DFT results

## MgZnHgCl6 [Cm]
HSE06+D3(BJ) results
bulk modulus: 26 GPa

## Ag3VSSe3 [R3m]
PET-OMAD-S+D3(BJ) (machine-learned potential) results
bulk modulus: 29 GPa

## TaTiSi [I4/mmm]
DFT (PBEsol) results
bulk modulus: 187 GPa

## CaAg3Au2 [Imm2]
PET-OMAD-S (machine-learned potential) results
bulk modulus: 96 GPa

## CuHg2InSe4 [I-42m]
PET-OMat-S (machine-learned potential) results
bulk modulus: 47 GPa

## CsRbK2I4 [P2/m]
PET-OMat-S+D3(BJ) (machine-learned potential) results
bulk modulus: 12 GPa

## Mo5Ir [Cmmm]
PET-OMat-S (machine-learned potential) results
bulk modulus: 250 GPa

## Rh2CuZn3 [Cmmm]
SevenNet-l3i5 (machine-learned potential) results
bulk modulus: 150 GPa